Simulation summary

chalcopyrite copper gallium ditelluride (I$\bar{4}$2d, #122), Mo at the Cu position, on 1 of 16 sublattice sites
functional: r²SCAN
computed largest gap near E$_{F}$: 0.603 eV
computed HOMO-LUMO gap: 0.000 eV
lab value: undoped CuGaTe2 (chalcopyrite, I-42d): band gap = 1.24 eV (direct)